Calculated properties

DFT-HSE06 gives Ac₃Zn₂CoO₉ (P3̄m1, #164) a theoretical band gap in one spin channel of 2.84 eV.

r2SCAN+U gives CrTaNbO₆ (P4₂nm, #102) a number of electrons in occupied 2p states per O atom of 4.9 and an occupied O 2p band centre relative to the VBM of -5.65 eV.

r2SCAN+rVV10 predicts that Fr₂NaYbI₆ (Fm3̄m, #225) has an average QTAIM charge of Fr of 0.86 e, an average QTAIM charge of Na of 0.86 e, an average QTAIM charge of Yb of 1.78 e and an average QTAIM charge of I of -0.73 e.

r2SCAN+rVV10 shifted to the HSE06 gap predicts that MnPt2Se6 (C2/m) has a RI (long-wavelength limit) of 4.25, an electronic contribution to the dielectric constant of 18.1, a refractive index at 589 nm of 3.89, a zero-frequency electronic birefringence Δn(0) of 0.651, a double refraction for 589 nm light of 0.932 and a photon energy hν at the 1 per micron onset of direct absorption of 0.69 eV.

DFT-r2SCAN gives ScZr5 (Cmmm) a Sc 3d contribution to N(EF) in states per eV per Sc atom of 1.00 and a Zr 4d contribution to N(EF) in states per eV per Zr atom of 1.32.

DFT-r2SCAN predicts that Ta₃Ru₄Ga (P4/mmm, #123) has a DOS at EF of 0.76 per eV per atom.

r2SCAN+rVV10 gives CsScS₂ (R3̄m, #166) a hull distance of 0.0 meV atom⁻¹, a cohesive energy Ec of 4.80 eV per atom and a mass density of 3.94 g/cm³.

DFT-r2SCAN predicts that Pu₂O₅ (C2/c, #15) has a m*h,∥c of 1.2 mₑ, a hole effective mass along b of 1.2 mₑ and a mh* normal to the bc plane of 4.6 mₑ.

DFT-r2SCAN predicts that PdAuTeO₆ (C2/c, #15) has a second-order elastic constant C44 of 32.3 GPa, a second-order elastic constant C55 of 32.9 GPa, a second-order elastic constant C66 of 65.0 GPa, a second-order elastic constant C15 of 17.0 GPa, a second-order elastic constant C25 of 2.3 GPa and a second-order elastic constant C35 of 15.2 GPa.

DFT-r2SCAN gives Zr2Ru5AlSi2 (P4/mbm) an absorption cross section per unit volume of a small sphere in water from 400 to 700 nm of 9.1 μm²/μm³ and an absorption cross section per unit volume of a small sphere in water from 700 to 1350 nm of 2.9 μm²/μm³.

DFT-r2SCAN gives Hf₅Co₄Ru (P4/mmm, #123) a number of electrons in occupied 5d states per Hf atom of 3.1, a DOS-weighted average of E − EF over occupied Hf 5d states of -2.68 eV, a number of electrons in occupied 3d states per Co atom of 7.8, a DOS-weighted average of E − EF over occupied Co 3d states of -2.51 eV, a number of electrons in occupied 4d states per Ru atom of 7.4 and a DOS-weighted average of E − EF over occupied Ru 4d states of -2.83 eV.

DFT-r2SCAN gives SrCo₂GaN (Cmcm, #63) a minimum Co–N interatomic distance of 1.77 Å, a minimum Co–Ga interatomic distance of 2.49 Å and a minimum Sr–N interatomic distance of 2.69 Å.